Calculated properties

bare GaAs(110), surface Ga atom (bonded to 3 As, and to O of the adsorbate; 0.5 Å below the adsorbate-free surface's top heavy atom; one of 2 alike) beside intact adsorbed Si(OEt)4, coverage 0.74 per nm² | r²SCAN ΔSCF on r²SCAN+rVV10 geometries (remark: its lab check passed, but had no case like this) | Ga 2p3/2 core-level shift with respect to the substrate line 0.28 eV | Ga 2p3/2 initial-state shift vs. the substrate line -0.03 eV | Ga 2p3/2 final-state shift vs. the substrate line 0.31 eV
amorphous InGaZnO4 with 6.9 OH per nm², surface Ga atom (bonded to 3 O, and to N of the adsorbate; 0.9 Å below the adsorbate-free surface's top heavy atom) beside reacted Hf(NEtMe)4 (turned into C12H33HfN4 (with H from the slab, on Ga and O)), coverage 0.43 per nm² | r²SCAN ΔSCF on r²SCAN+rVV10 geometries (remark: its lab check passed, but had no case like this; one small patch, and a learned potential made the glass; the surface is metastable, as it has a lower form; other products may be lower) | Ga 2p3/2 core-level shift with respect to the substrate line 0.20 eV | Ga 2p3/2 initial-state shift vs. the substrate line 0.02 eV | Ga 2p3/2 final-state shift vs. the substrate line 0.18 eV
GaN(10-10) with 1 ML of OH on Ga and 1 ML of H on N (1 ML = one per top-layer atom of that element), surface Ga atom (bonded to 3 N, and to Cl of the adsorbate; 1.7 Å below the adsorbate-free surface's top heavy atom) beside reacted SiMe3Cl (split into C3H10OSi (with OH from the slab, with no bond to the surface) and Cl (on Ga)), adsorbed at an areal density of 1.01/nm² | PBEsol ΔSCF on r²SCAN+rVV10 geometries (remark: its lab check passed, but had no case like this; other products may be lower) | Ga 2p3/2 core-level shift with respect to the substrate line 0.46 eV
adsorbate-free β-Ga2O3(010), surface Ga atom (bonded to 3 O, and to N of the adsorbate; 0.1 Å below the adsorbate-free surface's top heavy atom; one of 2 alike) beside intact adsorbed SiMe2(NMe2)2, adsorbed at an areal density of 0.73/nm² | r²SCAN ΔSCF on r²SCAN+rVV10 geometries (remark: its lab check passed, but had no case like this; the surface is metastable, as it has a lower form; at best metastable, as a reacted form is lower) | Ga 2p3/2 core-level shift with respect to the substrate line 0.02 eV | Ga 2p3/2 initial-state shift vs. the substrate line 0.16 eV | Ga 2p3/2 final-state shift vs. the substrate line -0.14 eV
hydroxylated w-ZnO(0001) with a bridging OH coverage of 5.6 nm⁻², Ga atom (in CH4GaO; bonded to O and C, and to 2 O of the surface) of the adsorbed product of the step O-GaMe2* + H2O → O-GaMe(OH)* + CH4 (earlier: GaMe3 binds at O-H and loses Me as CH4), adsorbed at an areal density of 0.92/nm² | PBEsol ΔSCF on r²SCAN+rVV10 geometries (remark: not checked against measurements; the slab has an unscreened polarization field; the product may have lower forms) | Ga 2p3/2 BE shift vs. Ga with 3 C neighbors in gaseous Me3Ga -2.90 eV